Computed values

Cu4 Dy1 In1 (No. 216), Ag-on-In substitution, 1 in 4
functional: HSE06
remark: doubtful: the cells may be in different spin or electronic states, so their differences needn't come from the stated change
density of states within about 0.4 eV of the Fermi level: 0.273 states/eV per atom
spin polarisation near the Fermi level: -5.89 %
net spin moment of the cell: 20.33 μB
largest spin moment on one atom: 5.043 μB

dinickel boride (001) surface (No. 62), 6.2 Å film
functional: MS1
calculated band gap: 0.00 eV
measured: bulk Ni2B (I4/mcm): band gap 0 eV (metallic, no gap)

Au2 Rh1 Sc1 (No. 139)
functional: SOGGA
density of states within about 0.4 eV of the Fermi level: 0.536 states/eV per atom

B4 Mo2 Nb1 V1 (010) surface (No. 38), 7.9 Å film
functional: HSE06
density of states within about 0.2 eV of the Fermi level: 0.509 states/eV per atom

Pt4 Rb2 S5 Se1 (No. 8)
functional: r2SCANh
remark: doubtful: it includes the strain energy of another functional's geometry
energy of mixing from RbPt2Se3 and RbPt2S3 in the R-3m structure: 2.444 meV/atom

Al5 As1 N1 P3 (010) surface (No. 44), 7.5 Å film
functional: PBEsol
surface energy: 0.89 J/m2

Mn1 N4 P1 Zn2 (No. 42), In-on-Zn substitution, 1 in 8
functional: r²SCAN
remark: doubtful
net spin moment of the cell: 0.001 μB
largest spin moment on one atom: 3.679 μB

MgCd4Te5 (R3m), Se substituting for Te (site 5 of 5), 1 in 20
functional: PBEsol
substitution energy: -0.38 eV

β-silicon carbide, Cl-on-C substitution, 1 in 27
functional: HSE06
remark: doubtful
net spin moment of the cell: 0.250 μB
largest spin moment on one atom: 0.005 μB

Ag1 Br3 Cl1 Rb2 (No. 38)
functional: LDA
density of states within about 0.4 eV of the Fermi level: 0.294 states/eV per atom
shear modulus (Hill average): 8.42 GPa
Young's modulus (Hill average): 21.48 GPa
Poisson's ratio (Hill average): 0.276

Ga5 Pt1 Sc3 (No. 189), neutral Ga-on-Sc antisite, 27-atom cell, from the pure elements
functional: PET-OMat-S (machine-learned potential)
formation energy: 2.07 eV

Bi2 Ge1 Se4 (No. 166), 2D sheet, 2 layers
functional: HSE06
calculated band gap: 0.98 eV